First-principles data

According to LAK on r2SCAN geometries, an O atom (bonded to 2 In and 1 Ga at 1.85 to 2.15 Å) in amorphous InGaO_x (In/Ga = 2/1) (defect-free quenched configuration #5) (remark: such values missed their lab check; a learned potential made the glass) has a C_Q(¹⁷O) of 5.49 MHz.
According to r2SCAN+rVV10, a surface Co atom (bonded to 9 Co, and to S of the adsorbate; 0.1 Å above the adsorbate-free surface's top heavy atom; one of 2 alike) beside intact adsorbed PhSH on clean (0001) surface of cobalt (θ = 1.19 nm⁻²) (remark: at best metastable, as a reacted form is lower) has a minimum Co–Co bond length of 2.40 Å, a longest Co-Co bond distance of 2.54 Å and an interatomic distance of the Co-S bond (substrate to adsorbate) of 2.23 Å.
According to r2SCAN meta-GGA, a K interstitial defect (K_i) in CaF2 (space group Fm-3m) (lowest-energy structure on the migration pathway) (remark: not checked against measurements) has a trace of the relaxation volume tensor for q = +1, E_F at the VBM of 20.6 Å^3 and a relaxation volume of the defect with charge +1, electron chemical potential at the CBM of 31.4 Å^3.
According to ωB97M-V/C-PCM//B3LYP-D4, the aqueous oxidation of the Si-H bond of SiH(GeH3)(OH)-H (a cluster model of SiGe) by H2O2 (3 further explicit waters, etchant at 1 mol/L, multistep oxidation) (remark: this method missed its lab check; in ωB97M-V/SMD it lies below a neighboring minimum, so is no barrier from that side) has a Gibbs free energy of the first transition state (Si-O bond formation and 2 H transfers) relative to the separated reactants at 25 °C of 83.3 kJ mol⁻¹.
At the rev-vdW-DF2 level, Co(acac)3 adsorbed on Co/Si-terminated CoSi(100) precovered with 1.3 acac per nm² (1.56 nm² cell, acac: acetylacetonate) (remark: this method missed its lab check on clean surfaces) shows an adsorption energy, with more negative values meaning stronger binding of -0.92 eV.
At the PBEsol on HSE06 geometries level, a F dopant on a C site adjacent to a vanadium dopant on a Si site in 4H-SiC (4H polytype, charge -1, spin 3/2, on the hexagonal site of Si and the quasi-cubic site of C, about Cs symmetry, nucleus: C with 3 Si at 1.84 Å and 1 V at 2.04 Å, 2.04 Å from the atom with the most spin) shows an isotropic ¹³C hyperfine coupling constant of -8.67 MHz, a ¹³C anisotropic hyperfine parameter b (A∥ = a + 2b) of -0.55 MHz and a site spin magnetisation (Voronoi-cell integration) of 0.006 electrons.
At the RPBE ΔSCF on r2SCAN+rVV10 geometries level, a Ga atom (in C2H6Ga; bonded to 2 C, and to 4 Ta of the surface) of the adsorbed product of the step GaMe3 → GaMe2* + Me* on bare Ta(110) (coverage 0.81 per nm²) (remark: its lab check passed, but had no case like this; its calibration, in a metal, may not carry over; the product may have lower forms) shows a Ga 2p3/2 binding energy (referenced to the Fermi level, calibrated to one measured line) of 1116.16 eV.
At the HSE06 on r2SCAN geometries level, an O atom (bonded to 3 In and 1 Zn; 2.79 Å from the defect) at an O vacancy (charge 0; the missing O was bonded to 1 Ga and 3 Zn; nearest metals Zn at 1.6 Å, Ga at 1.7 Å, Zn at 2.3 Å, Zn at 2.5 Å and In at 3.2 Å) in amorphous multicomponent oxide with In, Ga and Zn cations in a mole ratio of 3:2:1 (remark: such values missed their lab check; a learned potential made the glass) shows a C_Q(¹⁷O) of -2.91 MHz.
According to LAK on r2SCAN geometries, an In atom (with a share of the trapped electrons; neighbours O at 2.15, 2.23, 2.26, 2.29 and 2.33 Å; nearest metal In at 3.05 Å; 2.22 Å from the defect) at an O vacancy holding one H (charge -1; as H on metal; the missing O was bonded to 4 In; nearest metals In at 1.9 Å, In at 2.2 Å, In at 2.4 Å, In at 2.4 Å and In at 3.4 Å) in am-In2O3 (remark: such values missed their lab check, which had only other elements; a learned potential made the glass; it may ionize in a larger cell; metals trap two of the electrons, and in HSE06 such forms are almost never as stable as charge +1; includes a lasting rearrangement of the glass; the sign means little, as η is near 1) has a quadrupole coupling constant C_Q of ¹¹⁵In of 150 MHz and a quadrupolar asymmetry parameter η_Q of 0.82.
At the r2SCAN+rVV10//rev-vdW-DF2 level, Si2Cl6 on Ni-terminated δ-Ni2Si(100) (b < a < c setting) with 3.8 CO nm⁻² preadsorbed (surface cell area 1.05 nm²) (remark: the same calculation in rev-vdW-DF2 missed its lab check on clean surfaces) shows an adsorption energy, with more negative values meaning stronger binding of -0.74 eV.
According to r2SCAN meta-GGA, the C-vacancy pair (C_As–v_As) in zinc-blende AlAs (charge +2, Cs symmetry, local vibrational mode: the highest of 8, mainly a stretch of Al-C) (remark: the structure may be metastable in r2SCAN) has a harmonic wavenumber ν̃ of 700 cm-1, an ω_harm (64-site cell, 1 k-point) of 708 cm-1 and a harmonic frequency with ¹³C substituted for ¹²C at the defect C atom of 678 cm-1.
At the B3LYP-D4/C-PCM level, the breaking of the Ga-N bond in a cluster model of GaN, Ga(OH)2(H2O)-NHGa(OH)2(H2O), on reaction with HF2⁻ in the aqueous phase (plus 3 explicit H2O, etchant conc. 1 M, route beginning with attachment of the incoming group to the metal) (remark: this method missed its lab check; the metal has fewer neighbors than in many solids, so may react far more easily than its film; the metal may hold too few waters; ωB97M-V's barriers on metals are below measured ones; forms with a further bridge, which can be much lower, were left out) shows a Gibbs energy change at 25 °C on going from the structure at the foot of the ωB97M-V barrier to the one at its top of 50.0 kJ mol⁻¹.